Crystal, Symmetry, Case, Functional, Result
VInSbF6, P3, +1% biaxial strain in the (0001) plane, HSE12s, net spin moment 0.3 μ_B/atom
orthorhombic HgAg₂GeSe₂Te₂, No. 42, -, PBEsol, softest optical mode frequency at q = 0 (negative if unstable) 12.28 cm-1